Simulation summary

GGA-PBEsol predicts that Cs2Cd2Br3Cl3 in R-3m (1 + 1 superlattice) has a hole effective mass (harmonic mean over directions) of 0.541 m0, a G_H of 14.88 GPa, a Hill-averaged Young's modulus of 38.73 GPa, a Poisson's ratio from the Hill-averaged bulk and shear moduli of 0.301, a longitudinal wave velocity of the polycrystalline aggregate of 3.395 km/s and a polycrystalline transverse sound velocity of 1.811 km/s.
LDA predicts that GaAl2PAs2 in Imm2 has a hole effective mass (harmonic mean over directions) of 0.204 m0.